DFT results

crystal; space group; theory; result
Be2SiS4; I-4; r²SCAN; net magnetic moment 0.00 μB per atom
Cu2Si3P5; C2; r²SCAN; formation energy -0.24 eV per atom
rhombohedral Pb2ZrTiO6 (PZT 50/50); No. 146; G0W0 with spin-orbit coupling; calculated band gap 3.92 eV
PuNi3-type ThFe3; No. 166; r²SCAN; "density 10.13 g/cm³; energy above competing phases 54 meV/atom; cohesive energy 4.93 eV/atom; states at Fermi level 0.91 per eV per atom"
hexagonal Cs3KHBr5; No. 189; r²SCAN+rVV10; "density 4.04 g/cm³; energy above competing phases -4 meV/atom; cohesive energy 3.00 eV/atom"
monoclinic ZrSn2S6; No. 12; r²SCAN; "electronic permittivity 6.79; lowest optical vibration 35 cm⁻¹; highest vibration at Γ, with the longitudinal shift 353 cm⁻¹; largest principal refractive index 2.86; largest principal Born charge of Zr 7.43 e"
Ho2O2(CN2); P-3m1; PBEsol, fully quasi-harmonic; mean linear thermal expansion at 300 K in the full quasi-harmonic approximation by PBEsol 8.2 10⁻⁶/K
trigonal LiYCu2P2; No. 164; phonons alone in PBEsol, at 300 K; mean free path of electrons at 300 K 24.1 nm
orthorhombic Ba3CaTi4O12; No. 25; r²SCAN; "density 5.47 g/cm³; cohesive energy 6.45 eV/atom"
Ca2In3I7; Immm; HSE; calculated least direct gap 1.52 eV
tetragonal CsLiAu2; No. 129; a learned potential, which relaxed it where DFT didn't; "volume, as a learned potential alone relaxes it 29.75 Å³ per atom; formation energy, as a learned potential alone relaxes it -0.122 eV per atom; energy above rivals, as a learned potential alone relaxes it 199 meV per atom"
rhombohedral HgBC4N4; No. 148; r²SCAN; static dielectric constant 2.7